DFT results

Compound & Symmetry & Case & Theory & Remark & Result \\
\hline
In-Ga-Zn oxide (amorphous, 1:4:1 metal atomic ratio) & - & Zn atom (bonded to 4 O; to 5 O without the defect; 2.50 Å from the defect) at an O vacancy (charge 0; the missing O was bonded to 1 In, 1 Ga and 1 Zn; nearest metals Ga at 1.5 Å, In at 1.8 Å, Zn at 2.5 Å, Ga at 3.3 Å and Ga at 3.5 Å) & r2SCAN & such values missed their lab check; a learned potential made the glass; the sign means little, as η is near 1 & ⁶⁷Zn NMR quadrupolar coupling parameter C_Q 27.8 MHz; asymmetry parameter η of the electric field gradient tensor 0.90 \\
cubic BN & - & H-Mg pair (H(i)–Mg(B)), charge +1, spin 1/2, about Cs symmetry, nucleus: N with 3 B at 1.52 Å and 1 Mg at 1.86 Å, with the most spin & HSE06 & probably depends on the cell's size; the sign means little, as η is near 1 & ¹⁴N nuclear quadrupole coupling constant 0.23 MHz; ηQ 0.94 \\
gas-phase oxidative addition Ru(cymene) + HF → RuH(cymene)F & - & cymene: p-cymene & ωB97M-V//ωB97X-D3(BJ) (ωB97X-V for some structures) & - & Eckart-barrier tunnelling transmission coefficient at 100 °C for the highest saddle point along the triplet reaction path 2; Eckart-barrier tunnelling transmission coefficient at 200 °C for the highest saddle point along the triplet reaction path 1.5; Eckart-barrier tunnelling transmission coefficient at 300 °C for the highest saddle point along the triplet reaction path 1.3; Eckart-barrier tunnelling transmission coefficient at 400 °C for the highest saddle point along the triplet reaction path 1.2 \\
aqueous Al-O scission with H3PO4 as the etching species (AlCl2(H2O)-OAl(OH)2(H2O) cluster for Al2O3) & - & with 3 extra explicit water molecules and 1 M etchant, route where the new group first attaches to the metal & r²SCAN-D4/SMD//B3LYP-D4 & this method missed its lab check; the change with temperature is unreliable; the metal has fewer neighbors than in many solids, so may react far more easily than its film; the metal may hold too few waters; ωB97M-V's barriers on metals are below measured ones; forms with a further bridge, which can be much lower, were left out & log10 of the per-bond transition state theory rate in s⁻¹ at 80 °C in 1 M etchant 8.2; log10 of the per-bond transition state theory rate in s⁻¹ at 160 °C in 1 M etchant 8.9 \\
the reaction 1/2 [Cu(Me-amd)]2(g) + 5/2 H2O2(g) → Cu(s) + CH3NC(CH3)NCO(g) + 4 H2O(g) & - & Me-amd: N,N'-dimethylacetamidinate & optB88-vdW//rev-vdW-DF2 & this method missed its lab check, putting depositions too far uphill & reaction energy without zero-point or thermal corrections -7.20 eV; Gibbs free energy of reaction at 200 °C and 1 bar partial pressure of each gas -8.80 eV; Gibbs free energy of reaction at 300 °C and 1 bar partial pressure of each gas -9.11 eV; Gibbs free energy of reaction at 400 °C and 1 bar partial pressure of each gas -9.42 eV \\
In-Ga-Zn oxide (amorphous, 2:3:1 metal atomic ratio) & - & O atom (bonded to 2 In and 1 Ga at 1.79 to 2.19 Å), quenched structure 7, no defects & r2SCAN & such values missed their lab check; a learned potential made the glass & ¹⁷O C_Q 6.21 MHz; asymmetry parameter η of the electric field gradient tensor 0.06 \\
polar orthorhombic (Pca21) ZrO2 with Lu on 6.25% of the cation sites and compensating vacancies on 1.56% of the O sites & - & (001) film at -2% biaxial strain, one quasi-random Zr30Lu2O63 cell, uniform polarization reversal through the tetragonal structure & HSE06 on r²SCAN+rVV10 geometries & - & computed band gap (at the transition state) 5.25 eV \\
the reaction CH3CH(CH3)OH* → CH3C(CH3)OH* + H* on Mo(110) precovered with 10.7 F per nm² & - & 1.12 nm² cell & rev-vdW-DF2 & this method missed its lab check on clean surfaces' barriers; the layer has a lower arrangement that the search missed; the barrier may be too high, as the path starts above the reactants' lowest state; the barrier may be too low, as DFT didn't follow the whole path & activation energy from the adsorbed reactant 1.62 eV \\
hydroxylated bixbyite In2O3(111), with 3.4 bridging OH per nm² & - & reaction O-H* + O-In(acac)2* → (O)2In(acac)* + Hacac (later ligand exchange; following O-H* + In(acac)3 → O-In(acac)2* + Hacac; the grafted In is bonded to one O and one OH of the surface), 1.78 nm² cell & ωB97M-V//r²SCAN+rVV10 & not checked against measurements; may be largely strain & reaction energy ΔEr to the isolated products 2.69 eV; reaction energy to the adsorbed products, before desorption 1.57 eV; desorption energy of the volatile product 1.13 eV \\
ferroelectric Pca2_1 ZrO2(001) film sandwiched between Ti-terminated TiN(111) electrodes under short-circuit conditions & - & 8 cation planes thick, rock-salt TiN strained to fit the film, abrupt single-domain model, polarization counted from cubic fluorite, with 1/2 F added for each outermost cation at its top interface, at the bottom electrode & spin-polarized r²SCAN+rVV10 on geometries relaxed without spin & the same calculation in r2SCAN+rVV10 missed its lab check; a band edge is near the Fermi level in r2SCAN+rVV10, so carriers may spill into the film; electrons in the film probably pin an interface's barrier; includes any change in the interface's bonding & electron barrier change ΔΦn upon polarization switching (away from the electrode minus toward it) 0.60 eV \\
a-InZnO (In:Zn = 1:5) & - & O atom (bonded to 2 In and 2 Zn; 3.89 Å from the defect) at interstitial H (charge -1; as H on metal; nearest metals Zn at 1.7 Å, Zn at 1.7 Å, Zn at 2.1 Å, Zn at 2.6 Å and In at 3.1 Å) & LAK on r²SCAN geometries & such values missed their lab check; a learned potential made the glass; usually not the lowest form at this charge & ¹⁷O C_Q -3.13 MHz \\
amorphous SiO2 with 1.4 free OH groups per square nanometre & - & ligand transfer O* + CF4 → O-CF3* + F*, which hands F to a top Si atom (originally bonded to 4 O), surface unit cell of 1.45 nm² & transition-state theory on r²SCAN+rVV10 & not checked against measurements; a lower path may exist; one patch of a glass that a learned potential made; the site is in a strained three-membered ring; the surface is metastable, as it has a lower form & log10(rate/s⁻¹) per free site, from the gas at 1 Torr and 150 °C -32.1; log10(rate/s⁻¹) per free site, from the gas at 1 Torr and 250 °C -25.6; log10(rate/s⁻¹) per free site, from the gas at 1 Torr and 350 °C -21.2; common logarithm of the elementary-step rate constant in s⁻¹ at 150 °C, referenced to the adsorbed state -25.1; common logarithm of the elementary-step rate constant in s⁻¹ at 250 °C, referenced to the adsorbed state -18.0; common logarithm of the elementary-step rate constant in s⁻¹ at 350 °C, referenced to the adsorbed state -13.2 \\
SiH3Cl* → SiH3* + Cl* on a RuSi(110) slab (CsCl type, Ru/Si-terminated) with a preadsorbed Si coverage of 14.4 nm⁻² & - & 0.97 nm² surface supercell & rev-vdW-DF2 & - & breaking Si-Cl bond distance at the TS 2.36 angstrom; magnitude of the TS imaginary frequency with the slab atoms held fixed 241 cm⁻¹; transition-state net Bader charge of the adsorbate -0.28 e; ZPE(TS) − ZPE(reactant state) -0.04 eV \\
amorphous HfO2 surface with 6.7 OH groups per nm² & - & band of the O-H stretch of hydrogen-bonded OH bonded to Hf (one mode per cell) at the reacting site before the step O-H* + MoO2Cl2 → O-MoO2Cl* + HCl, 1.2 nm² supercell & rev-vdW-DF2 & such values missed their lab check in r2SCAN+rVV10; one small patch, and a learned potential made the glass & harmonic vibrational frequency 3514 cm⁻¹ \\
ordered Ga0.125Al0.875N & Cm, No. 8 & Ar interstitial (Ar(i)), ordered alloy & DD-RSH-CAM & the carriers may be the host's own; a lower state may be missing; a charge may not be stable; this method missed its lab check & E(+1/+2) - E_VBM 1.70 eV; E_CBM - E(+1/+2) 4.29 eV; E(0/+1) - E_VBM 1.84 eV; E_CBM - E(0/+1) 4.15 eV \\
the reaction SiCl4* → SiCl3* + Cl* on Si-terminated C54-TiSi2(111) precovered with 3.7 CH3CH(CH3)O per nm² & - & 1.36 nm² cell & harmonic transition-state theory on RPBE//rev-vdW-DF2 & the surface itself rearranges; the barrier may be too low, as DFT didn't follow the whole path; may be too fast, as any rise to the separated fragments isn't counted & log10 of the reactive sticking probability at 300 °C, assuming no blocking by the layer -14.1 \\
dissociation of adsorbed IrF6 into adsorbed IrF5 and F on CH3-precovered Al/Ir-terminated IrAl(110) (6.8 CH3/nm²) & - & 1.02 nm² surface supercell & rev-vdW-DF2 & this method missed its lab check on clean surfaces' barriers; the saddle has no imaginary mode on a rigid slab; any barrier to entering the layer is left out & saddle-point energy with respect to the gaseous reactant -3.77 eV \\
Si3N4 on (111) silicon & - & N atom (bonded to 3 Si at 1.76 to 1.80 Å; 5.1 Å from the defect's centre; 2.9 Å into the amorphous Si3N4 from the other interface) at an N vacancy (charge 0; spin moment 1 μB; 4.2 Å into the amorphous Si3N4 from the interface) in a stack & HSE06 ΔSCF & atoms' shifts narrowly missed their lab check; one small model of the interface; the mean of any spin-split line; atoms move off their sites & N 1s chemical shift relative to the same atom in the absence of the defect 2.47 eV \\
GeS2 with an amorphous structure & - & reaction S-S + HBr → S-Br + H-S of one molecule with one S-S bond, at one 2.06 Å bond picked for a low transition state, with the attacked S bonded to 1 S and 1 Ge, and the leaving S to 2 S at an angle of 107° to the bond & r²SCAN on r²SCAN+rVV10 geometries & the same calculation in r2SCAN+rVV10 missed its lab check on reaction energies; a learned potential made the glass & energy of reaction from the separated gas molecule and glass, negative when energetically favored 1.03 eV \\
(111)A-oriented InP with a clean 2×2 surface & - & reaction H2O(g) → OH* + H* (dissociative adsorption; OH goes to the In atom and H to the P atom) at two bonded surface atoms (bare In and bare P), surface cell area 1.80 nm² & rev-vdW-DF2//r²SCAN+rVV10 & r2SCAN+rVV10 missed its lab check on barriers & ΔE‡ (from the adsorbed state) 1.06 eV; transition-state energy relative to the separated reactants 0.63 eV; reverse barrier height Eb,rev 0.79 eV \\
sapphire (Al2O3) & - & H-Ga pair (H(i)–Ga(Al)), charge state 0, total spin 1/2, approximate point group C3 & PBEsol on HSE06 geometries & this charge is never the stable one & total spin population on the Al atoms 0.02 electrons; total spin population on the Ga atoms 0.01 electrons; total spin population on the H atoms 0.59 electrons; total spin population on the O atoms 0.39 electrons \\
V_O defect in amorphous In-Ga oxide, In/Ga = 3/1 & - & - & HISS & a learned potential made the glass; not checked against measurements & inter-sample standard deviation of the long-range activation barrier for migration from the deepest site, charge state +2 0.25 eV \\
Ga2O3 with an amorphous structure & - & one triplet O2 molecule, lowest-energy site in one cell, centered 0.79 Å from the nearest atom of the pristine glass, shortest O–O contact 2.45 Å & PBE0-D3(BJ) on r²SCAN+rVV10 geometries & not checked against measurements; a learned potential made the glass; bonds of the glass change; the search can miss sites where the gas takes an electron or reacts & insertion energy (from the gas phase, negative when bound) 0.90 eV \\
Hf0.5Zr0.5O2:(Sc,Cl) in the polar Pca2₁ phase, 6.25% cation-site Sc and 3.12% anion-site Cl & - & at zero stress, single quasirandom Hf15Zr15Sc2O62Cl2 supercell without domain walls, tensor axes: 1 long axis, 3 along P (P = 0 in fluorite) & r2SCAN & not checked against measurements & piezo coefficient d33 -2.7 pm/V; piezo coefficient d31 -4.5 pm/V; piezo coefficient d32 -2.4 pm/V; piezo coefficient d15 -4.6 pm/V; piezo coefficient d24 7.1 pm/V; clamped-film piezoelectric coefficient d33,f along c -4.57 pm/V \\